* Nb₃Te₄ (#176), element: Te: r²SCAN+rVV10, harmonic one-dimensional root-mean-square displacement of tellurium at 298 K from dispersion-corrected r2SCAN 0.081 Å
* Th3P4-type Nd₃Te₄: r²SCAN+rVV10, harmonic one-dimensional root-mean-square displacement of tellurium at 298 K from dispersion-corrected r2SCAN 0.100 Å